Ni [Fm-3m], free-standing (100) slab, 0.69 nm thick,, 4-atomic-layer-thick film by DFT-PBEsol -> DOS at EF 1.79 states/(eV atom)
Ru [P63/mmc], randomly distributed substitutional Re on Ru sites, concentration of 6.2 per 100 host sites by r2SCAN on PBEsol geometries -> DOS at EF 0.78 states/(eV atom)
W [Im-3m], free-standing 1.12 nm thick (110) film, 5 atomic layers, with 7 Cl atoms/nm² adsorbed in an ordered layer on the top face by RPBE on rescaled r2SCAN geometries -> N(EF) per atom of the conductor 0.653 states/(eV atom)
Ir [Fm-3m], randomly distributed substitutional F on Ir sites, concentration of 12.0 per 100 host sites by r2SCAN on PBEsol geometries (remark: the lattice partly rebuilt itself on relaxing) -> DOS at EF 0.85 states/(eV atom)